When tricarbonyl(trimethylenemethane)ruthenium adsorbed on a full inhibitor layer of benzenethiol (bound by PhSH + NH2* → C6H5S* + NH3; 3.4 per nm²), less one molecule per cell, on amorphous Si3N4 with 4.3 NH2 and 4.3 NH per 100 Å² of surface (supercell area of 1.16 nm²) is calculated with transition-state theory on HSE06-D3(BJ)//r2SCAN+rVV10 (remark: not checked against measurements; one patch of a glass that a learned potential made; the slab has a lower form; with estimated vibrations), the log10 of the molecular desorption rate constant in s⁻¹ at 150 °C is 12.0.